insertion reaction CrO<sub>2</sub>Cl<sub>2</sub> + SiH<sub>2</sub> → CrO<sub>2</sub>(SiH<sub>2</sub>Cl)Cl in the gas phase; collision theory for hard spheres 5 Å across (remark: not checked against measurements; no saddle was found, and the real rate may be far lower; one step's saddle wasn't found in DFT; may be far slower at low pressure); log10 rate constant (upper bound, cm3 molecule-1 s-1, 100 °C, high-P limit): -9.4; log10 rate constant (upper bound, cm3 molecule-1 s-1, 200 °C, high-P limit): -9.3; log10 rate constant (upper bound, cm3 molecule-1 s-1, 300 °C, high-P limit): -9.3; log10 rate constant (upper bound, cm3 molecule-1 s-1, 400 °C, high-P limit): -9.2
homogeneous gas reaction in which WO<sub>2</sub>Cl<sub>2</sub> and AlI<sub>3</sub> swap ligands to yield WO<sub>2</sub>ClI and AlClI<sub>2</sub>; collision theory for hard spheres 5 Å across (remark: not checked against measurements; no saddle was found, and the real rate may be far lower); log10 rate constant (upper bound, cm3 molecule-1 s-1, 100 °C, high-P limit): -9.8; log10 rate constant (upper bound, cm3 molecule-1 s-1, 200 °C, high-P limit): -9.7; log10 rate constant (upper bound, cm3 molecule-1 s-1, 300 °C, high-P limit): -9.7; log10 rate constant (upper bound, cm3 molecule-1 s-1, 400 °C, high-P limit): -9.7
insertion reaction MoO<sub>2</sub>I<sub>2</sub> + SiH<sub>2</sub> → MoO<sub>2</sub>(SiH<sub>2</sub>I)I in the gas phase; collision theory for hard spheres 5 Å across (remark: not checked against measurements; no saddle was found, and the real rate may be far lower; one step's saddle wasn't found in DFT; may be far slower at low pressure); log10 rate constant (upper bound, cm3 molecule-1 s-1, 100 °C, high-P limit): -9.4; log10 rate constant (upper bound, cm3 molecule-1 s-1, 200 °C, high-P limit): -9.3; log10 rate constant (upper bound, cm3 molecule-1 s-1, 300 °C, high-P limit): -9.3; log10 rate constant (upper bound, cm3 molecule-1 s-1, 400 °C, high-P limit): -9.3
the gas-phase protolysis AlF3 + (CH3)2NNH2 → Al(CH3N(CH3)NH)F2 + HF; collision-limit rate theory on ωB97M-V//ωB97X-D3(BJ) (remark: this method missed its lab check on rates; no saddle was found, and the real rate may be far lower; the pair may be trapped as a complex); log10 rate constant (upper bound, cm3 molecule-1 s-1, 100 °C, high-P limit): -17.9; log10 rate constant (upper bound, cm3 molecule-1 s-1, 200 °C, high-P limit): -16.3; log10 rate constant (upper bound, cm3 molecule-1 s-1, 300 °C, high-P limit): -15.1; log10 rate constant (upper bound, cm3 molecule-1 s-1, 400 °C, high-P limit): -14.3